We ran SCAN on BaSr4Ti8Sn3O24 (space group Pmm2) and found that its net moment is 0.00 μB per atom.
We ran HSE06 on Sr3Mg3Pt5TiO18 (space group P312) and found that its calculated band gap is 3.83 eV.
We ran the Bethe-Salpeter equation (on r2SCAN's bands) on RbKNaAlH2F4 (space group P42/mmc) and found that its binding energy of the lowest singlet exciton by the Bethe-Salpeter equation is 1.472 eV, its height of the first bright exciton above the lowest singlet is 0.000 meV, its separation of the lowest singlet from the first that isn't dark is 0.000 meV, its total oscillator strength of the first bright exciton is 5.24 per nm³, its best-polarised oscillator strength of the first bright exciton is 15.7 per nm³ and its height of the lowest singlet exciton above the lowest triplet is 929.8 meV.
When KCuMgSiS4 (space group Pc) is calculated with r²SCAN, the electronic permittivity by r2SCAN is 4.70.
We ran r2SCAN+rVV10 on Ca2SnSiO4IBr (space group P-1) and found that its density is 4.24 g/cm³ and its cohesive energy is 5.26 eV/atom.
When β-NaBH4 (space group P42/nmc) is calculated with HSE06, the calculated band gap is 7.59 eV.
When YBO3 (space group C2/c) (temperature: 300, grain: 20) is calculated with Boltzmann equation in PET-MAD, on a structure that the potential relaxed and DFT didn't, the mean lattice thermal conductivity at 300 K by the Boltzmann equation in a learned potential is 6.38 W/(m K), the lattice thermal conductivity in its best direction at 300 K by the Boltzmann equation in a learned potential is 7.28 W/(m K), the lattice thermal conductivity in its worst direction at 300 K by the Boltzmann equation in a learned potential is 5.79 W/(m K), the ratio of the best direction's lattice thermal conductivity to the worst's at 300 K by the Boltzmann equation in a learned potential is 1.26, the mean lattice thermal conductivity with one isotope of each element at 300 K by the Boltzmann equation in a learned potential is 6.39 W/(m K) and the mean width of the phonons, as a share of their frequency, at 300 K by the Boltzmann equation in a learned potential is 1.72 %.
When NaCd12In (space group Ima2) is calculated with r²SCAN, the net moment is 0.00 μB per atom.